DFT results

Q: What does DFT-LDA give for intermetallic Sc₂ZrPd in P4/mmm (under biaxial strain of -0.5% in the (001) plane) (remark: doubtful: the average over energy may be far from the value at the Fermi level itself, and can even change the other way)?
A: The electronic density of states near the Fermi level (within about 0.2 eV) is 1.165 states/eV per atom.

Task: estimate the GGA-PBEsol result for intermetallic MnPt₃Ni₄ in P4/mmm ((001) plane strained biaxially by +1%, remaining dimensions unchanged) (remark: not the ground state).
Answer: electronic density of states near the Fermi level (within about 0.2 eV) 1.439 states/eV per atom, electron spin polarization in an energy window around EF -24.70 %, max. atomic spin moment ms 3.377 Bohr magnetons, magnetocrystalline anisotropy energy (positive for an easy axis) 0.311 meV atom⁻¹, magneto-crystalline anisotropy energy (MAE) per volume (positive values favour an easy axis) 3.893 MJ/m³ and atomic orbital magnetic moment (most magnetic element) 0.005 Bohr magnetons

Q: What does GGA-PBEsol give for Ba2FePtO6 in Fm-3m (+1.6% biaxial strain in the (110) plane)?
A: The electronic density of states near the Fermi level (within about 0.2 eV) is 0.488 states/eV per atom, the electron spin polarization in an energy window around EF is -13.85 %, the max. atomic spin moment ms is 3.471 Bohr magnetons, the energy difference ΔE with respect to the unstrained lattice is 5.060 meV atom⁻¹ and the half-trace of the in-plane stress tensor (compression negative) is 4.101 GPa.

Task: estimate the rev-vdW-DF2 result for intermetallic BaNi₂Ga in P6₃/mmc.
Answer: electronic density of states near the Fermi level (within about 0.2 eV) 0.609 states/eV per atom